Simulation summary

| compound | symmetry | system | theory | remark | result |
|---|---|---|---|---|---|
| ZrTi3Co2Ge2 | Pm | - | r2SCAN+rVV10 | - | computed Eg 0.00 eV |
| In3GaTeSe2S | Cm | 0% unlike-species pairs, Cm ordering | r2SCAN+D3(BJ) | - | volume 29.6 Å³ per atom |
| Nb6Al2C | I4/mmm | - | r2SCAN | doubtful: it includes the strain energy of another functional's geometry | formation energy per atom -0.28 eV/atom |
| RhAgIr6 | P4/mmm | - | r2SCAN | - | formation energy per atom 0.23 eV/atom |
| MoCu | Pmma | - | HSE06 | - | volume 13.7 Å³ per atom |
| LaRuCrSi2 | I-4m2 | - | PET-OMat-S (machine-learned potential) | - | bulk modulus 111 GPa |
| SrPdNi4 | P-6m2 | - | r2SCAN | - | volume 15.2 Å³ per atom |
| Sc4IrCoNi2 | R-3m | - | MACE-MPA-0 (machine-learned potential) | - | bulk modulus 127 GPa |
| SnPt2O6 | C2/m | +4.5% shear deformation between [001] and [010] | rev-vdW-DF2 | - | computed minimum direct band gap 1.731 eV |
| In3Ga3PSb5 | Pm | +1.6% [001] uniaxial strain | PBEsol | - | strain energy 1.971 meV per atom; uniaxial stress (tension positive) 1.353 GPa |
| PbMg2S3 | P3m1 | - | r2SCAN | - | direction-averaged hole mass mh (harmonic mean) 1.189 m0 |
| W2NiAl3 | R-3m | - | SevenNet-0 (machine-learned potential) | without LO-TO splitting | highest optical phonon frequency at Γ 459 cm⁻¹ |
| Y2FeAu | P4/mmm | under biaxial strain of +1.5% in the (001) plane, other dimensions fixed | r2SCAN | doubtful | local orbital moment on the most magnetic species 0.038 μ_B; strain energy 5.590 meV per atom; average in-plane stress (tensile positive) 2.535 GPa |
| LiAcFeH6 | P3m1 | under uniaxial strain of -1.5% in the [0001] direction, other dimensions fixed | HSE06 | - | electron effective mass m* 0.97 m0 |
| Sc3PtNi2 | P4/mmm | - | PBEsol+DMFT | - | computed Eg 0.00 eV |
| NbW5Mo | Fmm2 | -2% biaxial strain in the (010) plane | HSE06 | - | computed Eg 0.00 eV |
| SnPS3 | R-3 | - | TASK | - | computed Eg 2.19 eV |
| ZrS2 (zirconium disulfide) | - | isolated sheet | PBEsol | - | ionization potential (IP) 6.38 eV |
| Sn3Sb4 | P-43m | at 2 GPa | r2SCAN | - | volume 33.1 Å³ per atom |
| AlB3As4 | R3m | - | r2SCAN | - | volume 15.9 Å³ per atom |
| AgGa2S3Br | Cm | same cell size and shape as AgGa2S3I | DD-r2SCANH | - | computed minimum direct band gap 2.880 eV |
| LaMnAl4 | Pmma | - | PET-OMat-S (machine-learned potential) | without LO-TO splitting | highest optical phonon frequency at Γ 424 cm⁻¹ |
| C4H6As10 | P2_1/c | - | HISS | - | computed Eg 0.82 eV |
| Nb4B2TiSe | P-6m2 | - | MS-PBEl | - | density of states within about 0.2 eV of the Fermi energy 0.688 states/eV per atom |
| BaGa4O7 | Pmn2_1 | - | HSE06 | - | computed minimum direct band gap 4.547 eV; median photon energy hν for optical transitions 11.74 eV |
| Mn6C2O | P-42_1m | - | PBEsol | - | lowest optical phonon frequency at Γ (imaginary shown as negative) -74.77 cm⁻¹ |
| GdSbSO2 | Cm | - | SevenNet-l3i5 (machine-learned potential) | - | volume 20.4 Å³ per atom |
| WMn2In | P4/mmm | - | LDA | - | density of states within about 0.2 eV of the Fermi energy 1.002 states/eV per atom; mean Fermi speed 1.823 10⁵ m/s; spin polarization near EF -57.67 %; maximum site-projected spin moment 0.424 μ_B; magnetocrystalline anisotropy K per atom (K > 0 for an easy axis) -0.169 meV per atom; K_MCA (> 0 for an easy axis) -1.991 MJ/m³ |
| IrNi5 | P-62m | under biaxial strain of -1.5% in the (0001) plane | r2SCAN | doubtful | local orbital moment on the most magnetic species 0.054 μ_B; strain energy 7.618 meV per atom; average in-plane stress (tensile positive) -7.820 GPa |
| Ba3Ge2Si2 | Immm | at 6 GPa | r2SCAN | - | lattice constant a 4.017 Å; b lattice parameter 4.904 Å; c lattice constant 18.62 Å; calculated density 5.555 g/cm3; avg. NN distance rNN 2.789 Å; smallest first-neighbour distance of silicon 2.349 Å |
| PbLaFeSnO6 | Pc | - | HSE06 | not the ground state | mean bond length between the Pb site and its 8 nearest neighbours 2.709 Å |
| Co4NiVS8 | R3m | under biaxial strain of +3% in the (0001) plane, other dimensions fixed | PBEsol | - | net magnetic moment μ 0.13 μ_B/atom |